First-principles data

- mono-F-terminated Si(100)-(2×1) (one F bonded to each dimer atom), etch step F2(g) → F (on a further Si and a further Si) + F (on the site's own Si), with the surface's Si-Si parted (the first reaction of F2 near the Si-Si back bond of (*Si)2SiF2; once the site has reacted with 1 F2), periodic surface cell, 1.18 nm² in area: transition-state theory on rev-vdW-DF2//r²SCAN+rVV10 (remark: r2SCAN+rVV10 missed its lab check on barriers; another bond may react more easily; the saddle may be that of another motion) log10 of the gas-surface reaction rate per open site in s⁻¹ at 1 Torr and 25 °C, gas phase as the initial state 3.4, log10 of the gas-surface reaction rate per open site in s⁻¹ at 1 Torr and 250 °C, gas phase as the initial state 3.3, log10 of the gas-surface reaction rate per open site in s⁻¹ at 1 Torr and 600 °C, gas phase as the initial state 3.4, log10 of the rate coefficient in s⁻¹ for crossing the activation barrier from the adsorbed state, 25 °C 11.4
- β-Si3N4(0001) with 6.0 NH2 and 6.0 NH per nm², reaction N-H* + Si2Cl6 → N-Si(SiCl3)Cl2* + HCl (first ligand exchange; SiCl3 = trichlorosilyl), 1.50 nm² cell: transition-state theory on r²SCAN+rVV10 (remark: this method missed its lab check on barriers) common logarithm of the barrier-crossing frequency per free site, in s⁻¹, from the gas at 1 Torr and 100 °C 2.1, common logarithm of the barrier-crossing frequency per free site, in s⁻¹, from the gas at 1 Torr and 200 °C 1.5, common logarithm of the barrier-crossing frequency per free site, in s⁻¹, from the gas at 1 Torr and 300 °C 1.1, common logarithm of the barrier-crossing frequency per free site, in s⁻¹, from the gas at 1 Torr and 400 °C 0.8, lg(k/s⁻¹), adsorbed state → TS, at 100 °C 6.2, lg(k/s⁻¹), adsorbed state → TS, at 200 °C 7.6
- H-terminated Si(001)-(2×1), reaction SiH3(g) + H* → SiH4(g) (abstraction by a radical) at a surface Ge atom next to Ge, slab model with a 2.36 nm² lateral cell: transition-state theory on HSE06-D3(BJ)//r²SCAN+rVV10 with a ωB97M-V cluster correction (remark: r2SCAN+rVV10 missed its lab check on barriers) common logarithm of the barrier-crossing frequency per free site, in s⁻¹, from the gas at 1 Torr and 400 °C 2.9, common logarithm of the barrier-crossing frequency per free site, in s⁻¹, from the gas at 1 Torr and 600 °C 3.2, common logarithm of the barrier-crossing frequency per free site, in s⁻¹, from the gas at 1 Torr and 800 °C 3.4, common logarithm of the barrier-crossing frequency per free site, in s⁻¹, from the gas at 1 Torr and 1000 °C 3.6, lg(k/s⁻¹), adsorbed state → TS, at 400 °C 10.3, lg(k/s⁻¹), adsorbed state → TS, at 600 °C 10.9
- otherwise H-covered diamond(001)-2×1, reaction C2H4(g) → C2H4* (addition to dangling bonds; one C atom bonds to the bare site) at a bare C atom, H on an adjacent C, 1.01 nm² surface cell: transition-state theory on rev-vdW-DF2//r²SCAN+rVV10 (remark: r2SCAN+rVV10 missed its lab check on barriers) common logarithm of the barrier-crossing frequency per free site, in s⁻¹, from the gas at 1 Torr and 700 °C 2.5, common logarithm of the barrier-crossing frequency per free site, in s⁻¹, from the gas at 1 Torr and 900 °C 2.6, common logarithm of the barrier-crossing frequency per free site, in s⁻¹, from the gas at 1 Torr and 1100 °C 2.7
- amorphous SiO$_2$ surface bearing 4.1 OH per square nanometre, etch step (*O)2SiF2 + HCl(g) → (*O)SiClF2 + *OH (HCl breaking the Si-O back bond; once the site has reacted with 1 HF), site with one Si atom initially bonded to two F (1.57, 1.58 Å) and two O (1.59, 1.61 Å), 1.45 nm² surface cell: transition-state theory on ωB97M-V//r²SCAN+rVV10 (remark: r2SCAN+rVV10 missed its lab check on barriers; one patch of a glass that a learned potential made; one site of one small amorphous model; the surface is metastable, as it has a lower form) log10 of the gas-surface reaction rate per open site in s⁻¹ at 1 Torr and 25 °C, gas phase as the initial state -16.0, log10 of the gas-surface reaction rate per open site in s⁻¹ at 1 Torr and 250 °C, gas phase as the initial state -8.2, log10 of the gas-surface reaction rate per open site in s⁻¹ at 1 Torr and 600 °C, gas phase as the initial state -3.9, log10 of the rate coefficient in s⁻¹ for crossing the activation barrier from the adsorbed state, 25 °C -12.3, log10 of the rate coefficient in s⁻¹ for crossing the activation barrier from the adsorbed state, 250 °C -2.0, log10 of the rate coefficient in s⁻¹ for crossing the activation barrier from the adsorbed state, 600 °C 3.5
- clean Si(001)-2×1, with one As atom in the nearest like top site that isn't bonded to the site, reaction SiH2Cl2(g) → SiHCl2* + H* (dissociative adsorption) at the two atoms of one dimer (bare Si and bare Si), 2.36 nm² cell: transition-state theory on rev-vdW-DF2//r²SCAN+rVV10 (remark: r2SCAN+rVV10 missed its lab check on barriers) common logarithm of the barrier-crossing frequency per free site, in s⁻¹, from the gas at 1 Torr and 400 °C 1.7, common logarithm of the barrier-crossing frequency per free site, in s⁻¹, from the gas at 1 Torr and 600 °C 1.6, common logarithm of the barrier-crossing frequency per free site, in s⁻¹, from the gas at 1 Torr and 800 °C 1.6, common logarithm of the barrier-crossing frequency per free site, in s⁻¹, from the gas at 1 Torr and 1000 °C 1.7, lg(k/s⁻¹), adsorbed state → TS, at 400 °C 10.4, lg(k/s⁻¹), adsorbed state → TS, at 600 °C 10.8
- bare InP(110), reaction AsH3(g) → AsH2* + H* (dissociative adsorption; AsH2 goes to the In atom and H to the P atom) at two bonded surface atoms (bare In and bare P), simulation box cross-sectional area: 1.47 nm2: transition-state theory on HSE06-D3(BJ)//r²SCAN+rVV10 (remark: r2SCAN+rVV10 missed its lab check on barriers) common logarithm of the reaction rate in s⁻¹ per open site under 1 Torr of reactant gas at 400 °C 0.3, common logarithm of the reaction rate in s⁻¹ per open site under 1 Torr of reactant gas at 550 °C 0.8, common logarithm of the reaction rate in s⁻¹ per open site under 1 Torr of reactant gas at 700 °C 1.2, log10(k$_f$/s⁻¹) at 400 °C starting from the adsorbed pre-reaction complex 4.5, log10(k$_f$/s⁻¹) at 550 °C starting from the adsorbed pre-reaction complex 6.0, log10(k$_f$/s⁻¹) at 700 °C starting from the adsorbed pre-reaction complex 6.9
- hydroxylated α-Al2O3(0001), with 15.3 bridging OH per nm², etch step *Al + *OH + HF(g) → *Al-F + H2O(g) (HF turning OH into H2O), 1.37 nm² cell: transition-state theory on ωB97M-V//r²SCAN+rVV10 (remark: not checked against measurements; a lower path may exist) log10 of the gas-surface reaction rate per open site in s⁻¹ at 1 Torr and 250 °C, gas phase as the initial state -9.5, log10 of the gas-surface reaction rate per open site in s⁻¹ at 1 Torr and 600 °C, gas phase as the initial state -4.5, log10 of the rate coefficient in s⁻¹ for crossing the activation barrier from the adsorbed state, 25 °C -22.2, log10 of the rate coefficient in s⁻¹ for crossing the activation barrier from the adsorbed state, 250 °C -6.9, log10 of the rate coefficient in s⁻¹ for crossing the activation barrier from the adsorbed state, 600 °C 1.2
- Ge(111) surface covered with adsorbed hydrogen, reaction Si2H6(g) + H* → SiH3* + SiH4(g) (exchange with a surface group; the molecule's Si atom gives one of its own H atoms to the leaving group, and takes the surface's) at a surface Ge atom, slab model with a 1.25 nm² lateral cell: transition-state theory on ωB97M-V//r²SCAN+rVV10 (remark: not checked against measurements; a higher saddle may lie on the way) common logarithm of the barrier-crossing frequency per free site, in s⁻¹, from the gas at 1 Torr and 300 °C -10.1, common logarithm of the barrier-crossing frequency per free site, in s⁻¹, from the gas at 1 Torr and 400 °C -8.2, common logarithm of the barrier-crossing frequency per free site, in s⁻¹, from the gas at 1 Torr and 500 °C -6.7, lg(k/s⁻¹), adsorbed state → TS, at 300 °C -2.4, lg(k/s⁻¹), adsorbed state → TS, at 400 °C -0.3, lg(k/s⁻¹), adsorbed state → TS, at 500 °C 1.3
- clean Si0.75Ge0.25(001)-2×1, strained to the lattice of Si (−1.0%), reaction SiH4(g) → SiH3* + H* (dissociative adsorption) at the two atoms of one dimer (bare Ge and bare Ge), 2.36 nm² cell: transition-state theory on r²SCAN+rVV10 (remark: this method missed its lab check on barriers; one random arrangement of the alloy) common logarithm of the barrier-crossing frequency per free site, in s⁻¹, from the gas at 1 Torr and 400 °C 1.5, common logarithm of the barrier-crossing frequency per free site, in s⁻¹, from the gas at 1 Torr and 600 °C 2.0, common logarithm of the barrier-crossing frequency per free site, in s⁻¹, from the gas at 1 Torr and 800 °C 2.3, common logarithm of the barrier-crossing frequency per free site, in s⁻¹, from the gas at 1 Torr and 1000 °C 2.6, lg(k/s⁻¹), adsorbed state → TS, at 400 °C 8.2, lg(k/s⁻¹), adsorbed state → TS, at 600 °C 9.2
- MgCl$_2$(10$\bar{1}$4), ligand transfer Cl* + HCOOH → HCOO* + HCl, which hands HCOO to a top Mg atom (originally bonded to 5 Cl), periodic surface cell, 1.56 nm² in area: transition-state theory on r²SCAN+rVV10 (remark: this method missed its lab check on barriers; a lower path may exist; the products lie above the transition state) log10 of the gas-surface reaction rate per open site in s⁻¹ at 1 Torr and 250 °C, gas phase as the initial state 4.5, log10 of the gas-surface reaction rate per open site in s⁻¹ at 1 Torr and 350 °C, gas phase as the initial state 3.9, log10 of the rate coefficient in s⁻¹ for crossing the activation barrier from the adsorbed state, 150 °C 4.9, log10 of the rate coefficient in s⁻¹ for crossing the activation barrier from the adsorbed state, 250 °C 6.4, log10 of the rate coefficient in s⁻¹ for crossing the activation barrier from the adsorbed state, 350 °C 7.4
- bare amorphous HfO2, etch step *Hf + *OH + HCl(g) → *Hf-Cl + H2O(g) (HCl turning OH into H2O; once the site has reacted with 1 HCl), 1.19 nm² cell: transition-state theory on r²SCAN+rVV10 (remark: not checked against measurements; a barrierless path may exist; one patch of a glass that a learned potential made; the products lie above the transition state) log10 of the gas-surface reaction rate per open site in s⁻¹ at 1 Torr and 25 °C, gas phase as the initial state 4.1, log10 of the gas-surface reaction rate per open site in s⁻¹ at 1 Torr and 250 °C, gas phase as the initial state 3.5, log10 of the gas-surface reaction rate per open site in s⁻¹ at 1 Torr and 600 °C, gas phase as the initial state 3.2, log10 of the rate coefficient in s⁻¹ for crossing the activation barrier from the adsorbed state, 25 °C 6.1, log10 of the rate coefficient in s⁻¹ for crossing the activation barrier from the adsorbed state, 250 °C 8.5, log10 of the rate coefficient in s⁻¹ for crossing the activation barrier from the adsorbed state, 600 °C 9.7